{"compound": "SnPbSi₂O₈", "space_group": "Cmmm", "method": "PET-OMat-S (machine-learned potential)", "softest optical mode frequency at q = 0 (negative if unstable) [cm⁻¹]": 76.38, "lattice thermal conductivity at room temperature, averaged over x, y and z [W/(m·K)]": 7.782, "mean κ_lat of the monoisotopic crystal at room temperature [W/(m·K)]": 7.884}